Simulation summary

r2SCAN predicts that Cu1 La1 Ni4 (space group Cmmm, #65) has a width of hyperbolic range of 0.00 eV and a mean interband ε2 from 800 to 2500 nm of 44. r2SCAN gives Ca3 In1 Pd3 (space group Cmcm, #63) a width of hyperbolic range of 0.00 eV and a mean interband ε2 from 800 to 2500 nm of 39. r2SCAN gives La1 Ni1 Ru1 (space group Imma, #74) a width of hyperbolic range of 0.00 eV and a mean interband ε2 from 800 to 2500 nm of 49. r2SCAN predicts that Sr2MgPt4Si3 (space group P-4m2) has a width of hyperbolic range of 0.00 eV and a mean interband ε2 from 800 to 2500 nm of 36. r2SCAN predicts that La4 N1 P1 S2 (space group P2/m, #10) has a width of hyperbolic range of 0.00 eV and a mean interband ε2 from 800 to 2500 nm of 9.0. r2SCAN predicts that Au1 Mg2 Sr2 (space group C2/c, #15) has a width of hyperbolic range of 0.00 eV and a mean interband ε2 from 800 to 2500 nm of 37. r²SCAN+rVV10 predicts that Bi5 Ca1 In2 (space group I4/mmm, #139) has a width of hyperbolic range of 0.00 eV and a mean interband ε2 from 800 to 2500 nm of 59. r2SCAN gives Zn4GaAl (space group Pmmm) a width of hyperbolic range of 0.00 eV and a mean interband ε2 from 800 to 2500 nm of 50. r²SCAN+rVV10 predicts that Br1 Se1 Ta1 (space group C2/m, #12) has a width of hyperbolic range of 0.58 eV and a mean interband ε2 from 800 to 2500 nm of 7.8. r2SCAN predicts that CaZn2Ga3 (space group Immm) has a width of hyperbolic range of 0.00 eV and a mean interband ε2 from 800 to 2500 nm of 59. r2SCAN gives Ga3 Mg1 Sr2 (space group Fmmm, #69) a width of hyperbolic range of 0.00 eV and a mean interband ε2 from 800 to 2500 nm of 33. r2SCAN gives Al5 Cu4 Sr2 (space group Fmmm, #69) a width of hyperbolic range of 0.00 eV and a mean interband ε2 from 800 to 2500 nm of 32. r2SCAN gives As4 Pd6 Y1 (space group P$\bar{6}$m2, #187) a width of hyperbolic range of 0.00 eV and a mean interband ε2 from 800 to 2500 nm of 43. r2SCAN gives Ag4 Ba1 Ca2 (space group Immm, #71) a width of hyperbolic range of 0.00 eV and a mean interband ε2 from 800 to 2500 nm of 34. r2SCAN gives Mo2 Rh1 Ti8 (space group C2/m, #12) a width of hyperbolic range of 0.00 eV and a mean interband ε2 from 800 to 2500 nm of 49. r2SCAN gives Ba2 F8 La1 (space group Immm, #71) a width of hyperbolic range of 0.38 eV and a mean interband ε2 from 800 to 2500 nm of 1.8.